## a-InGaZnO4, Zn atom (bonded to 6 O; 3.92 Å from the defect) at an O vacancy holding two H (charge 0; as two H on metals; the missing O was bonded to 3 In and 1 Ga; nearest metals Ga at 1.7 Å, In at 2.1 Å, In at 2.3 Å, In at 2.6 Å and Zn at 3.4 Å)
LAK on r2SCAN geometries results
remark: such values missed their lab check; a learned potential made the glass
quadrupole coupling C_Q of ⁶⁷Zn: 17.8 MHz